DFT results

Within HISS, an Au atom occupying a Rh lattice site in RhCo₃ (space group No. 221) (1/8 substitution) is found to have a mean density of states in a window of roughly ±0.4 eV centred on E_F of 0.371 states/eV per atom, a DOS spin polarization near E_F of -48.20 % and a largest atomic spin magnetic moment of 2.155 Bohr magnetons. CaIrGa₃ (space group No. 107) was studied in r2SCAN+SOC (remark: doubtful: it includes the strain energy of another functional's geometry), where its ΔH_f equals -0.55 eV/atom.